## MgFeSn2O6 in P1
DFT-HSE06 results
maximum absolute local magnetic moment on Fe (atomic-sphere integration): 3.43 μ_B

## K3LiV2F9 in C2/m
DFT-HSE06 results
maximum absolute local magnetic moment on V (atomic-sphere integration): 1.87 μ_B